GdFeO3-type BiRhO3, (011) facet by DFT (r2SCAN) => surface energy 0.87 J/m2